an O vacancy near the interface of amorphous Al2O3 on bixbyite In2O3(001), 1.2 Å into the amorphous Al2O3 from interface 1
functional: TASK
remark: one site in one model; shallow levels aren't counted; a lower structure may be missing
charge state q of lowest formation energy for EF from VBM to CBM of bixbyite In2O3: 2 e